Calculated properties

r²SCAN predicts that orthorhombic Zn₄Sr [Cmcm, No. 63] has a dNN(Zn–Zn) of 2.55 Å and a first-neighbor distance r(Sr–Zn) of 3.28 Å.
r²SCAN predicts that orthorhombic TcPbO₄Cl [Pmn2₁, No. 31] has a first-neighbor distance r(Tc–O) of 1.69 Å, a first-neighbor distance r(Pb–O) of 2.49 Å and a first-neighbor distance r(Pb–Cl) of 2.83 Å.